Within rev-vdW-DF2//r²SCAN+rVV10, the reaction SiH4 → SiH3* + H* (opening one of the surface's Si-Si bonds) on H/Si(100)-(2×1) at one H per dimer atom (1.18 nm² supercell) (remark: r2SCAN+rVV10 missed its lab check on barriers) is found to have an Ea from the adsorbed state of 2.25 eV and a ΔETS (vs. separated reactants) of 2.05 eV.
Within ωB97M-V//r²SCAN+rVV10, the reaction O-Ru(C5H5)* + H2O → O-Ru(OH)* + CpH (co-reactant's ligand exchange; following O-H* + RuCp2 → O-Ru(C5H5)* + CpH; the grafted Ru is bonded to one O and one OH of the surface) on alpha-cristobalite SiO2 (101) surface, single silanol coverage 4.9 /nm² (1.63 nm² surface cell) (remark: r2SCAN+rVV10 missed its lab check on barriers; a lower path may exist; a spin crossing wasn't calculated) is found to have an activation barrier from the adsorbed state of 1.87 eV, a relative energy of the transition state (zero = separated reactants) of 0.93 eV, a barrier for the back reaction out of an intermediate of 0.56 eV and a ΔE‡_overall, largest rise from any state to a subsequent one, desorption step included of 3.31 eV.
Within HSE06-D3(BJ)//r²SCAN+rVV10 with a ωB97M-V cluster correction, the reaction SiH3CH3(g) + H* → SiH2CH3* + H2(g) (exchange with a surface group; the two bonds swap partners) at a surface Ge atom next to Si on H-covered Si(001)-2×1 (2.36 nm² cell) (remark: not checked against measurements) is found to have an Ea (from the adsorbed state) of 2.30 eV, a transition state energy ETS referenced to the non-interacting reactants of 1.98 eV and an effective activation barrier E_eff (maximum height of any state above any preceding state, desorption included) of 2.30 eV.